At the PBE0-D3(BJ)//ωB97X-D3(BJ) level, the gas-phase ligand substitution of MoCl4 with SiH3N(CH3)2, giving Mo(N(CH3)2)Cl3 and releasing SiH3Cl (remark: not checked against measurements) shows an activation enthalpy at 298 K (from separated reactants, triplet path) of -15.2 kJ/mol.